Calculated properties

Within DFT-r2SCAN, CuZrGe [Pnma] is found to have a mean energy for a set of vacant lattice sites of 1.77 eV.

Within DFT-r2SCAN, Co3FeTi2 [R-3m] is found to have a mean energy for a set of vacant lattice sites of 2.07 eV.